## SiGe (P6̄m2), (0001) in-plane biaxial strain of -0.8%
r²SCAN results
lowest q = 0 optical phonon frequency ν_opt (minus sign if imaginary): 77.03 cm^-1

## InGaPSb (P3m1), (0001) in-plane biaxial strain of -1.2%
DFT-LDA results
lowest q = 0 optical phonon frequency ν_opt (minus sign if imaginary): 41.67 cm^-1

## Cu₂NiWO₆ (R3)
PET-OMat-S (machine-learned potential) results
lowest q = 0 optical phonon frequency ν_opt (minus sign if imaginary): -83.58 cm^-1

## FeBr₂, sheet, strained +2% along both in-plane axes
r²SCAN results
lowest q = 0 optical phonon frequency ν_opt (minus sign if imaginary): -32.11 cm^-1

## RuCuAl2 (P4/mmm)
PET-OMat-S (machine-learned potential) results
lowest q = 0 optical phonon frequency ν_opt (minus sign if imaginary): 140.9 cm^-1

## Bi₂Se₂Te, sheet, strained +1% along both in-plane axes
GGA-PBE results
lowest q = 0 optical phonon frequency ν_opt (minus sign if imaginary): 38.17 cm^-1

## GeSi₃ (P4̄m2), (100) in-plane biaxial strain of +1.2%
Tersoff (force field) results
lowest q = 0 optical phonon frequency ν_opt (minus sign if imaginary): 208.9 cm^-1

## InAlSb₂ (R3m), applied [11̄00]–[0001] shear of +4.5%
r²SCAN results
lowest q = 0 optical phonon frequency ν_opt (minus sign if imaginary): 42.00 cm^-1

## MgHgZnS₃ (P3m1), (0001) in-plane biaxial strain of -1.6%
GGA-PBEsol results
lowest q = 0 optical phonon frequency ν_opt (minus sign if imaginary): 29.16 cm^-1

## CuCoNi (I4mm)
PET-OMat-S (machine-learned potential) results
lowest q = 0 optical phonon frequency ν_opt (minus sign if imaginary): 158.1 cm^-1

## Nb₆AlSiC₄ (P6̄m2)
GGA-PBEsol results
lowest q = 0 optical phonon frequency ν_opt (minus sign if imaginary): 68.72 cm^-1

## Cs₂AgSbCl₆ double perovskite (Fm3̄m), applied [110]–[001] shear of +1.8%
GGA-PBEsol results
lowest q = 0 optical phonon frequency ν_opt (minus sign if imaginary): 12.45 cm^-1
average high-frequency dielectric constant: 4.845
direction-averaged n(0): 2.201

## HfWO₅ (Amm2)
MACE-MPA-0 (machine-learned potential) results
lowest q = 0 optical phonon frequency ν_opt (minus sign if imaginary): -109.8 cm^-1

## In₂CrO₆ (P3̄1m), [0001] axis strained uniaxially by -1.5%
GGA-PBEsol results
lowest q = 0 optical phonon frequency ν_opt (minus sign if imaginary): -139.8 cm^-1

## enargite-type Cu₃PS₄
GGA-PBEsol results
lowest q = 0 optical phonon frequency ν_opt (minus sign if imaginary): 65.74 cm^-1

## cubic ReO₃, [001] axis strained uniaxially by +1%
MACE-MPA-0 (machine-learned potential) results
lowest q = 0 optical phonon frequency ν_opt (minus sign if imaginary): 195.8 cm^-1

## Mo₂S₃Se (P3m1)
GFN1-xTB (tight binding) results
remark: doubtful: it relaxed to a cell whose proportions differ from the given one's by over 8%
lowest q = 0 optical phonon frequency ν_opt (minus sign if imaginary): 19.82 cm^-1

## Ni₄AgCuSb₂ (Pm)
PET-OMat-S (machine-learned potential) results
lowest q = 0 optical phonon frequency ν_opt (minus sign if imaginary): 58.10 cm^-1

## Li₂ClBr (R3̄m), applied [11̄00]–[0001] shear of +2.25%
GGA-PBE results
lowest q = 0 optical phonon frequency ν_opt (minus sign if imaginary): 79.94 cm^-1
average high-frequency dielectric constant: 3.198
direction-averaged n(0): 1.788

## Sc₃Y₂Al₃N₈ (Cm)
MACE-MPA-0 (machine-learned potential) results
lowest q = 0 optical phonon frequency ν_opt (minus sign if imaginary): -225.9 cm^-1

## NbTaCSi (P4/mmm)
MACE-MPA-0 (machine-learned potential) results
lowest q = 0 optical phonon frequency ν_opt (minus sign if imaginary): -30.42 cm^-1

## Ga₂SeTe₂, sheet
PET-OMAD-S (machine-learned potential) results
lowest q = 0 optical phonon frequency ν_opt (minus sign if imaginary): -74.20 cm^-1

## L12 Ag₃In
DFT-LDA results
lowest q = 0 optical phonon frequency ν_opt (minus sign if imaginary): 101.5 cm^-1

## ScInN₂ (P4/mmm)
WC results
lowest q = 0 optical phonon frequency ν_opt (minus sign if imaginary): 150.0 cm^-1